DFT results

Task: estimate the B3LYP-D4/C-PCM with 12 explicit outer waters result for [Fe(C₂H₅NO₂)(OH)(H₂O)₄]²⁺(aq) (octahedral, sextet, ligand bound by 1 carboxyl O, protonated at amine N; ligand, in any protonation state: glycinate).
Answer: average Fe–O(carboxyl) bond length 1.986 angstrom, average Fe–OH bond length 1.866 angstrom, mean Fe–O(water) bond distance 2.124 angstrom, number of H-bonds donated by the solute to the outer waters 11 and number of H-bonds accepted by the solute from the outer waters 4

Q: What does B3LYP-D4/C-PCM with 12 explicit outer waters give for Fe(C₃H₂O₄)₂(H₂O)₂⁻ (aq) (octahedral, sextet, ligand bound by 4 carboxyl O; ligand, in any protonation state: malonate)?
A: The average Fe–O(carboxyl) bond length is 2.002 angstrom, the mean Fe–O(water) bond distance is 2.072 angstrom, the number of H-bonds donated by the solute to the outer waters is 4 and the number of H-bonds accepted by the solute from the outer waters is 7.

Q: What does B3LYP-D4/C-PCM with 12 explicit outer waters give for aqueous [Fe(C4H5O6)(H2O)4]²⁺ (octahedral, sextet, ligand bound by 1 alcohol OH and 1 carboxyl O, protonated at alcohol O, carboxyl O and coordinated alcohol O; ligand, in any protonation state: L-tartrate)?
A: The average Fe–O(carboxyl) bond length is 1.996 angstrom, the mean bond length from Fe to the ligand's alcohol OH is 2.080 Å, the mean Fe–O(water) bond distance is 2.034 angstrom, the number of H-bonds donated by the solute to the outer waters is 8 and the number of H-bonds accepted by the solute from the outer waters is 3.

Task: estimate the B3LYP-D4/C-PCM with 12 explicit outer waters result for [Fe(C₂H₄NO₂)₂(H₂O)₂]+ (solvent: water) (octahedral, sextet, ligand bound by 2 amine N and 2 carboxyl O; ligand, in any protonation state: glycinate).
Answer: average Fe–O(carboxyl) bond length 1.994 angstrom, Fe–N(ligand amine) distance (mean) 2.152 angstrom, mean Fe–O(water) bond distance 2.062 angstrom, number of H-bonds donated by the solute to the outer waters 8 and number of H-bonds accepted by the solute from the outer waters 3